Computed values

(benzene)(1,3-cyclohexadiene)ruthenium adsorbed on diamond(100)-(2×1), with one H on each dimer atom, coverage 0.99 per nm², intact by RPBE-D3//r2SCAN+rVV10 (remark: not checked against measurements) -> adsorption energy (negative if bound) -0.55 eV
CH3Br on Mo(110) by rev-vdW-DF2 -> shortest bond from adsorbate Br to surface Mo 2.68 Å, longest C-H bond length within the adsorbate 1.10 Å, C-Br bond length within the adsorbate 2.08 Å
clean Si(001)-2×1, band of the Si-H stretch of SiH bonded to Ge and two Si (one mode per cell) at the reacting site after the step SiH2Cl2(g) → SiHCl2* + H* (at the two atoms of one dimer (bare Si and bare Ge)), 2.4 nm² cell by rev-vdW-DF2 (remark: the product may have lower forms) -> mean length of the stretching bonds 1.505 Å
C_Ti defect at a depth of 4.5 Å in Si-terminated C49-TiSi2(021), axes a < c < b, C relaxes off the site by RPBE on rescaled rev-vdW-DF2 geometries (remark: the same calculation in rev-vdW-DF2 missed its lab check on pure metals; the real surface would probably be partly covered by its own adatoms) -> substitution energy (C taken from gaseous CH4 minus 2 H2, Ti returned to solid Ti) 5.79 eV
nitrogen-on-oxygen substitutional defect in amorphous indium-gallium-zinc oxide (In:Ga:Zn molar ratio of 2:2:1), at an O site originally bonded to Ga at 1.83 Å, Zn at 1.99 Å, In at 2.18 Å by HISS (remark: a learned potential made the glass; not checked against measurements, and a related check on crystals missed; one site in one model) -> transition level below conduction band (+1/-1) 1.18 eV, transition level above valence band (+1/-1) 2.15 eV
monoclinic HfZrO4 in Pc, Va_O–Va_O pair, an ordered alloy, in its lowest form at each charge by HSE06 (remark: the supercell may bias an open shell's anisotropy; its two charges lie on unlike sites or axes; not checked against measurements) -> transition level above the valence band top at a hydrostatic volume change of -1.5% (+2/+1) 3.824 eV, transition level above the valence band top at a hydrostatic volume change of +1.5% (+2/+1) 3.871 eV, transition level above the valence band top at -2% biaxial strain in the (001) plane (+2/+1) 3.870 eV, transition level above the valence band top at -1% strain under uniaxial stress along [100] (+2/+1) 3.850 eV, transition level above the valence band top at +1% strain under uniaxial stress along [100] (+2/+1) 3.840 eV
an SnS-type monolayer of GeSe, at +1% biaxial strain, relaxed from a polar start by PBEsol (remark: not checked against measurements) -> valence band maximum relative to the vacuum above -4.484 eV, conduction band minimum relative to the vacuum above -3.506 eV
diamond-cubic Ge in Fd-3m, N_Ge–Va_Ge pair, net spin 0 μB at charge -1 and 1 μB at charge -2 by DD-r2SCAN (remark: the spin is unsure; other motions may carry the capture; depends on the cell's size; such barriers missed their lab check, and real ones can be far lower) -> Marcus capture barrier (hole capture at charge -2) 0.45 eV